Simulation summary

Calculations on a nearest-neighbor Sc_{Zr}–N_{O} pair in m-zirconium oxide (charge +1, spin 1/2, on the O site with 3 Zr at a mean 2.09 Å, about C1 symmetry, nucleus: Zr with 6 O at 2.06 to 2.27 Å and 1 N at 2.25 Å, 2.25 Å from the atom with the most spin) with HSE06 yield a quadrupole interaction constant eQV_zz/h for zirconium-91 of 20.8 MHz, an EFG asymmetry (Vxx − Vyy)/Vzz of 0.62, an integrated spin magnetization in the atom's Voronoi volume of -0.005 electrons, a net s-electron spin within the atom's projector augmented-wave sphere of -0.002 electrons, a Np↑ − Np↓ in the atom's PAW sphere of -0.001 electrons and an atomic d spin population ρd (PAW sphere) of -0.005 electrons.